Computed values

[r²SCAN with semicore states] amorphous InGaZnO4 (cooled at 270 K/ps), O atom (bonded to 3 In and 1 Ga at 1.95 to 2.20 Å), defect-free, quenched sample 1 (remark: such values missed their lab check; a learned potential made the glass): C_Q(¹⁷O) = 1.09 MHz